| Compound | Symmetry | System | Functional | Remark | Result | measured |
|---|---|---|---|---|---|---|
| cubic BAs | F-43m | +1.8% shear strain between [110] and [001] | M05-2X | - | computed lowest direct bandgap 6.050 eV | unstrained BAs (F-43m): smallest direct gap 4.12 eV (298 K, ellipsometry) |
| MgCd7O8 | P3m1, #156 | - | PBEsol | doubtful: the gap is so narrow that the bands may be crossed or inverted | computed lowest direct bandgap 0.060 eV | - |
| lanthanum yttriate | P21/m, #11 | lattice parameters set to LaScO3 values | HSE12s | - | computed lowest direct bandgap 4.970 eV | - |
| CuAl3P2Se2 | P-4m2, #115 | +2% (001) biaxial strain | M06-SX | - | computed lowest direct bandgap 2.088 eV | - |
| CuAgIn2Se2Te2 | P1, #1 | - | HISS | - | computed lowest direct bandgap 1.327 eV; directional harmonic mean hole mass ⟨1/m_h*⟩⁻¹ 0.262 mₑ | - |
| LaYTa2O8 | P2, #3 | - | DD-RSH-CAM+SOC | - | computed lowest direct bandgap 7.147 eV | - |
| YAlPAs | P3m1, #156 | - | r²SCAN | - | computed lowest direct bandgap 1.748 eV | - |
| B2NP | R3m, #160 | - | HISS | - | computed lowest direct bandgap 2.961 eV | - |